Computed values

cubic yttrium(III) oxide (Ia3̄), Mn-for-Y substitution, on the Y site with 6 O neighbours at a mean 2.28 Å, net spin 3 μB at charge +1 and 4 μB at charge 0 by r2SCAN (remark: such values missed their lab check) → FWHM at 0 K of the luminescence from electron capture by a centre of charge +1 0.56 eV
Si-Si scission by F⁻(aq) (Si model cluster: SiF$_{3}$-SiH$_{2}$OH), 3 extra explicit H2O, [etchant] = 1 M, associative alternative to the lowest pathway found by LC-ωPBE-D3(BJ)/SMD//B3LYP-D4 (remark: this method missed its lab check) → activation free energy at 25 °C (largest rise from the reactants or any earlier minimum) 105.2 kJ mol⁻¹
m-HfO$_{2}$, complex of substitutional Ca on the Hf site and substitutional Nb on the Hf site (Ca$_{Hf}$–Nb$_{Hf}$), charge 0, spin 1/2, about C1 symmetry, nucleus: Nb with 7 O at 1.86 to 2.32 Å, part of the defect, 3.73 Å from the atom with the most spin by HSE06 (remark: this charge is never the stable one) → Voronoi spin population of the atom -0.001 electrons, atomic d spin population ρ$_{d}$ (PAW sphere) -0.001 electrons
MgO, complex of substitutional Na on the Mg site and substitutional Na on the Mg site (Na$_{Mg}$–Na$_{Mg}$), charge -1, spin 1/2, about C2v symmetry, nucleus: Mg with 6 O at 2.03 to 2.12 Å, 2.05 Å from the atom with the most spin, mean of 2 alike by HSE06 (remark: HSE06, which gave the structure, may spread the hole too far; the isotropic part lacks core polarization) → ²⁵Mg A-tensor eigenvalue closest to zero 3.97 MHz, ²⁵Mg principal hyperfine coupling constant of intermediate magnitude 5.50 MHz, magnesium-25 hyperfine interaction along the principal axis of strongest coupling 5.53 MHz
bare Cu(100) following sulfur adsorption, 3.9 × 10¹⁴ cm⁻² S added, reaction S(g) → S(surface), in-plane supercell area: 1.01 nm2 by r²SCAN+rVV10 (remark: this method missed its lab check) → average reaction energy from zero to this coverage -5.32 eV
GaAs, complex of substitutional Mg on the Ga site and H at an interstitial site (Mg$_{Ga}$–H$_{i}$), charge -1, spin 1/2, about Cs symmetry, nucleus: As with 1 H at 1.71 Å, 3 Ga at 2.45 to 2.57 Å and 1 Mg at 2.58 Å, 1.71 Å from the atom with the most spin by DD-PBE0 on HSE06 geometries (remark: this charge is never the stable one; not fully relaxed) → eQV_zz/h at the ⁷⁵As nucleus 109 MHz, Voronoi spin population of the atom 0.120 electrons
Sn_2 cluster on Si(100)-(2×1) with H on both dimer atoms, one apiece, no chemical reaction with the support by rev-vdW-DF2 (remark: the same calculation in r2SCAN+rVV10 missed its lab check; rests on an intact structure that is metastable against reacting with the surface; the flat form isn't level) → heaped or upright minus flat-lying energy difference 0.70 eV
rs-ZnO with 25 cation% Li and 25 cation% In, relaxed lattice parameters and positions (zero stress), one Zn$_{24}$Li$_{12}$In$_{12}$O$_{48}$ SQS, no configurational averaging by r²SCAN+rVV10 → average QTAIM atomic charge of Zn 1.32 e, average QTAIM atomic charge of In 1.92 e, average QTAIM atomic charge of Li 0.91 e, average QTAIM atomic charge of O -1.36 e
Ni2Al3 (P-3m1), D513 structure, in tension along [2-1-10], other stresses relaxed by r2SCAN (remark: past the first instability in r2SCAN) → true stress at 17.5% tensile strain 26.2 GPa, true stress at 20% tensile strain 27.1 GPa, true stress at 22.5% tensile strain 27.4 GPa, true stress at 25% tensile strain 27.3 GPa, true stress at 27.5% tensile strain 26.7 GPa
In–O bond cleavage in In(OH)$_{2}$(H$_{2}$O)-OIn(OH)$_{2}$(H$_{2}$O) (a cluster model of In$_{2}$O$_{3}$) by HF together with H$_{3}$O⁺ in aqueous solution, reactants plus 3 explicit H2O, preformed etchant complex conc. 1 M, incoming group attaches to the metal first by r²SCAN-D4/SMD//B3LYP-D4 (remark: this method missed its lab check; a structure keeps a stray imaginary mode; the metal has fewer neighbors than in many solids, so may react far more easily than its film; the metal may hold too few waters; ωB97M-V's barriers on metals are below measured ones; forms with a further bridge, which can be much lower, were left out) → activation free energy at 25 °C (largest rise from the reactants or any earlier minimum) 45.1 kJ mol⁻¹, log10 of the per-bond transition state theory rate in s⁻¹ at 25 °C with 1 M preformed etchant complex 4.9
gas-phase dissociative electron attachment e⁻ + Te(OiPr)2 → Te(OiPr)⁻ + OiPr by B2GP-PLYP-D3(BJ)//ωB97X-D3(BJ) (remark: not checked against measurements) → thermochemical threshold at 0 K 0.68 eV
Ga_Si substitutional defect near the Si$_{3}$N$_{4}$/GaN interface, polar-face model, 2.6 Å into amorphous Si$_{3}$N$_{4}$ from interface 1 (Ga face, (0001), of GaN), site bonded to 4 N by HSE06 (remark: one site in one model; shallow levels aren't counted; the defect moves or rebonds away from this site) → stable charge state at the VBM of GaN 0.00 e, stable charge state for the Fermi level at the GaN conduction band minimum -1 e
the aqueous cleavage of the Ge-O bond of Ge(GeH3)3-OGeH3 (a cluster model of germanium's native oxide) by HF with H3O⁺, 3 further explicit waters, etchant at 1 mol/L, its parts already together, associative path by LC-ωPBE-D3(BJ)/SMD//B3LYP-D4 (remark: this method missed its lab check; the change with temperature is unreliable) → log10 of the per-bond transition state theory rate in s⁻¹ at 80 °C with 1 M preformed etchant complex 9.3
a-InGaZnO$_{4}$ (low density, 4.75 g/cc), Zn atom (neighbours O at 1.91, 1.94, 2.02 and 2.12 Å; nearest metal Ga at 2.81 Å; 6.9 Å from the defect) at an O vacancy holding one H (charge 0; as H on metal; the missing O was bonded to 1 Ga and 2 Zn; nearest metals Ga at 1.7 Å, Zn at 2.8 Å, Zn at 2.8 Å, In at 3.0 Å and In at 3.6 Å) by HSE06 on r²SCAN geometries (remark: a learned potential made the glass; this form is never the stable one in HSE06) → s-orbital spin population in the atom's PAW sphere 0.004 electrons, p-electron spin moment of the atom within its PAW sphere 0.004 electrons, n$_{d}$↑ − n$_{d}$↓ in the atom's PAW sphere 0.002 electrons
HfCl$_{4}$ + HN(CH$_{3}$)$_{2}$ → Hf(N(CH$_{3}$)$_{2}$)Cl$_{3}$ + HCl (protonolysis, gas phase) by ωB97M-V//ωB97X-D3(BJ) → Eckart tunnelling factor κ at 100 °C for the highest TS 1, Eckart tunnelling factor κ at 200 °C for the highest TS 1, Eckart tunnelling factor κ at 300 °C for the highest TS 1, Eckart tunnelling factor κ at 400 °C for the highest TS 1
single N atom inserted into amorphous W$_{64}$B$_{20}$N$_{16}$, over-barrier hopping only, averaged over simulation cells by RPBE + harmonic transition-state theory on rescaled r²SCAN geometries and vibrations (remark: not checked against measurements; a site's energy may be too low, if the glass itself settled; a most stable site has a host atom moved to another place, and a lower one may have been missed; a cell of the glass isn't fully settled; the settled glass's own saddles weren't calculated, which makes the barrier unsure; exchange with the host's own atoms wasn't searched, and may be easier; for H in metallic glasses such barriers are mostly above the measured ones; a learned potential made the glass; may be off by several orders of magnitude) → common logarithm of the diffusion coefficient D (m² s⁻¹) at 25 °C -45.7, common logarithm of the diffusion coefficient D (m² s⁻¹) at 100 °C -37.8, common logarithm of the diffusion coefficient D (m² s⁻¹) at 400 °C -24.0